{"formula": "Ba2YNpO6", "sg": "C2/m", "xc": "r2SCAN+U", "formation energy relative to the convex hull [meV/atom]": 0.0, "crystal density [g/cc]": 7.06}
{"formula": "C₅H₁₁N₃S", "sg": "P2₁/c", "xc": "r2SCAN+rVV10", "formation energy relative to the convex hull [meV/atom]": 174, "E_coh [eV/atom]": 4.19, "crystal density [g/cc]": 1.34}